Task: estimate the MACE-MPA-0 (machine-learned potential) result for MoNiSi (space group F-43m).
Answer: atomic volume 14.6 Å³ per atom